Computed values

With DD-r2SCAN, we obtain for the Ga–vacancy complex (Ga_Si–V_Si) in 4H-carborundum (Si(h) and Si(k) sites, total magnetization 3 μ_B (q = -2) and 2 μ_B (q = -3)) (remark: the spin is unsure; the pair isn't bound at some charges; such values missed their lab check) an Eem for electron capture at q = -2 (vertical, if radiative) of 0.33 eV, a Franck-Condon photoionization energy for electron release from charge -3 of 1.03 eV, a vertical luminescence energy for valence-band hole capture, initial defect charge -3 of 2.47 eV and an optical ionization energy (vertical) for hole detrapping from charge -2 of 3.18 eV.